Calculations on Mg3Zn3Mn2Mo7ON14 (P3m1) with r²SCAN (remark: without scattering by spins) yield an average lattice thermal conductivity κ<sub>L</sub> at 300 K without isotope scattering (Boltzmann transport equation, r2SCAN) of 20.96 W m-1 K-1.